Calculations on YPtZnAl2 in I4mm with DFT-PBEsol (remark: without LO-TO splitting) yield a highest optical phonon frequency at Γ of 336 cm^-1.
Calculations on FeCoGa in I4mm with DFT-r2SCAN (remark: doubtful; without LO-TO splitting) yield a highest optical phonon frequency at Γ of 288 cm^-1.
Calculations on CdZn3Se3Te in P3m1 with DFT-PBEsol (remark: without LO-TO splitting) yield a highest optical phonon frequency at Γ of 222 cm^-1.
With MACE-MPA-0 (machine-learned potential), we obtain for ZnSnSbBi in R3m (remark: without LO-TO splitting) a highest optical phonon frequency at Γ of 166 cm^-1.
With DFT-PBEsol, we obtain for Ti6CSb2 in Fm-3m (remark: without LO-TO splitting) a highest optical phonon frequency at Γ of 596 cm^-1.
Calculations on BaLa2SnO6 in P21/c with SevenNet-0 (machine-learned potential) (remark: without LO-TO splitting) yield a highest optical phonon frequency at Γ of 571 cm^-1.
With PET-OMat-S (machine-learned potential), we obtain for CaY5Se6 in C2/m (remark: without LO-TO splitting) a highest optical phonon frequency at Γ of 214 cm^-1.
With DFT-PBEsol, we obtain for Si4C3Sn in R3m (remark: without LO-TO splitting) a highest optical phonon frequency at Γ of 813 cm^-1.
With PET-OMAD-S (machine-learned potential), we obtain for TiRh4Al5 in P4/mmm (remark: without LO-TO splitting) a highest optical phonon frequency at Γ of 385 cm^-1.
With PET-OMat-S (machine-learned potential), we obtain for Mg4Au3Ga in P4/mmm (remark: without LO-TO splitting) a highest optical phonon frequency at Γ of 269 cm^-1.
With DFT-PBEsol, we obtain for SrPt2In3 in Cmcm (remark: without LO-TO splitting) a highest optical phonon frequency at Γ of 201 cm^-1.
With PET-OMAD-S (machine-learned potential), we obtain for KGeH3 in P21/m (remark: without LO-TO splitting) a highest optical phonon frequency at Γ of 1733 cm^-1.